DFT results

Calculations on p-type transport in orthorhombic In₂SnO₅ in Cmcm, orthorhombic with HSE06 + spin-orbit coupling yield a thermoelectric power at 600 K and a carrier density of 1e+18 cm⁻³ of 769 μV K⁻¹, a thermoelectric power at 600 K and a carrier density of 1e+19 cm⁻³ of 571 μV K⁻¹, a thermoelectric power at 600 K and a carrier density of 1e+20 cm⁻³ of 373 μV K⁻¹ and a thermoelectric power at 600 K and a carrier density of 1e+21 cm⁻³ of 183 μV K⁻¹.
Calculations on p-type transport in rhombohedral RbYS₂ in R3̄m, rhombohedral with r2SCAN + spin-orbit coupling yield a thermoelectric power at 600 K and a carrier density of 1e+18 cm⁻³ of 655 μV K⁻¹, a thermoelectric power at 600 K and a carrier density of 1e+19 cm⁻³ of 458 μV K⁻¹, a thermoelectric power at 600 K and a carrier density of 1e+20 cm⁻³ of 268 μV K⁻¹ and a thermoelectric power at 600 K and a carrier density of 1e+21 cm⁻³ of 114 μV K⁻¹.
Calculations on p-type transport in cubic GeF₃ in Fm3̄m, cubic with r2SCAN + spin-orbit coupling yield a thermoelectric power at 600 K and a carrier density of 1e+18 cm⁻³ of 766 μV K⁻¹, a thermoelectric power at 600 K and a carrier density of 1e+19 cm⁻³ of 567 μV K⁻¹, a thermoelectric power at 600 K and a carrier density of 1e+20 cm⁻³ of 368 μV K⁻¹ and a thermoelectric power at 600 K and a carrier density of 1e+21 cm⁻³ of 167 μV K⁻¹.
Calculations on p-type transport in triclinic InSe₃ in P1, triclinic with HSE06 + spin-orbit coupling yield a thermoelectric power at 600 K and a carrier density of 1e+18 cm⁻³ of 682 μV K⁻¹, a thermoelectric power at 600 K and a carrier density of 1e+19 cm⁻³ of 484 μV K⁻¹, a thermoelectric power at 600 K and a carrier density of 1e+20 cm⁻³ of 287 μV K⁻¹ and a thermoelectric power at 600 K and a carrier density of 1e+21 cm⁻³ of 93 μV K⁻¹.
Calculations on p-type transport in anti-Ruddlesden–Popper Ca₄Bi₂O with HSE06 + spin-orbit coupling yield a thermoelectric power at 600 K and a carrier density of 1e+18 cm⁻³ of 474 μV K⁻¹, a thermoelectric power at 600 K and a carrier density of 1e+19 cm⁻³ of 280 μV K⁻¹ and a thermoelectric power at 600 K and a carrier density of 1e+20 cm⁻³ of 115 μV K⁻¹.
With HSE06 + spin-orbit coupling, we obtain for conduction electrons in cubic YbMgNiH₄ in P2₁3, cubic a thermoelectric power at 600 K and a carrier density of 1e+18 cm⁻³ of -760 μV K⁻¹, a thermoelectric power at 600 K and a carrier density of 1e+19 cm⁻³ of -561 μV K⁻¹, a thermoelectric power at 600 K and a carrier density of 1e+20 cm⁻³ of -364 μV K⁻¹ and a thermoelectric power at 600 K and a carrier density of 1e+21 cm⁻³ of -170 μV K⁻¹.
With r2SCAN + spin-orbit coupling, we obtain for conduction electrons in monoclinic Bi₆HfO₈(PO₄)₂ in C2, monoclinic a thermoelectric power at 600 K and a carrier density of 1e+18 cm⁻³ of -597 μV K⁻¹, a thermoelectric power at 600 K and a carrier density of 1e+19 cm⁻³ of -399 μV K⁻¹, a thermoelectric power at 600 K and a carrier density of 1e+20 cm⁻³ of -204 μV K⁻¹ and a thermoelectric power at 600 K and a carrier density of 1e+21 cm⁻³ of -39 μV K⁻¹.
With HSE06 + spin-orbit coupling, we obtain for p-type transport in orthorhombic YVO₂(SeO₃)₂ in Aem2, orthorhombic a thermoelectric power at 600 K and a carrier density of 1e+18 cm⁻³ of 652 μV K⁻¹, a thermoelectric power at 600 K and a carrier density of 1e+19 cm⁻³ of 453 μV K⁻¹, a thermoelectric power at 600 K and a carrier density of 1e+20 cm⁻³ of 255 μV K⁻¹ and a thermoelectric power at 600 K and a carrier density of 1e+21 cm⁻³ of 72 μV K⁻¹.